Simulation summary

r2SCAN meta-GGA run on Sn impurity at the (10-12) symmetric tilt boundary with [1-210] tilt axis in hexagonal close-packed Ru, most stable site, solute coverage of 1 atom per 0.69 nm² finished: minimum Sn-Ru distance from the solute = 2.65 Å, Sn solute charge from Bader analysis = 0.61 e, volume of the Voronoi polyhedron around the Sn solute = 15.9 Å^3